First-principles data

r²SCAN predicts that Ru at the Σ7(321)[-111] symmetric tilt GB in fcc Ir (occupying Ir lattice sites, 3.62 solutes per nm²) (remark: the solute's site lies off the boundary plane) has a nearest-neighbor Ru-Ir distance (shortest) of 2.59 angstrom, a net Bader charge of the Ru solute atom of 0.38 e and a normal expansion relative to the clean grain boundary of -0.02 angstrom.